Within Boltzmann equation in PET-MAD, on a structure that the potential relaxed and DFT didn't, RbCdAlTe₃ (C2/c) (temperature: 300) is found to have a MLIP-BTE fraction of phonon thermal conductivity arising from intermode tunneling at room temperature of 47.55 %, a fraction of the scattering of heat-carrying phonons arising from four-phonon (4ph) processes at room temperature in a Boltzmann transport calculation with a machine learning interatomic potential (MLIP) of 17.9 %, a κ-weighted median phonon MFP (MLIP, BTE, 300 K) of 2.1 nm, a κL along a at room temperature (MLIP, BTE) of 0.37 W/mK, a BTE-calculated LTC along the b axis at room temperature using a machine-learning force field (MLFF) of 0.36 W/mK and a MLIP-based BTE lattice thermal conductivity along c at room temperature of 0.17 W/mK.

Within DD-r²SCANH with spin-orbit coupling, cubic pyrochlore bismuth pyrotitanate is found to have a calculated E_gap of 3.5 eV. In the lab, it shows a band gap of 2.8 eV (pyrochlore, approximate).

Within r²SCAN+U, NiSn(BO3)2 (R-3) (temperature: 300) (remark: without scattering by spins) is found to have a lattice thermal conductivity along the most conductive direction at room temperature (BTE, r2SCAN+U) of 18.25 W/mK, a directionally averaged isotopically pure lattice thermal conductivity κ_lat at room temperature from the Boltzmann transport equation with r²SCAN+U of 17.76 W/mK, a BTE-calculated LTC along the a axis at room temperature using r2SCAN+U of 18.25 W/mK, a lattice thermal conductivity along the b axis at room temperature (BTE, r2SCAN+U) of 18.25 W/mK and a κL along c at room temperature (r2SCAN+U, phonon BTE) of 14.59 W/mK.

Cs2GeO3 (Cmcm) was studied in r²SCAN0 (remark: without LO-TO splitting), where its highest Γ-point phonon frequency equals 886 1/cm.

Within DFT (r2SCAN), a (010)-oriented surface of Cs₂RbKHf₂Mo₂N₈ (Pca2₁) is found to have a surface energy per unit area of 1.5 J m-2.

Within r²SCAN+rVV10, MgZn₃Sb₄ (P2₁) is found to have a modulus of rigidity of 29 GPa and a Young's modulus E of 73 GPa.

Hg2WO4 (P21/c) was studied in DFT (r2SCAN), where its calculated Kane energy parameter of the lowest vertical band-to-band transition equals 0.00 eV.

sulvanite-type Cu3VTe4 (P-43m) (temperature: 900, bands: hse06, carriers: electrons, doping: 19) was studied in phonons at Γ and the response to a field (r²SCAN), where its static relative permittivity supplied to AMSET equals 10.8 and its ħω_po equals 13 meV.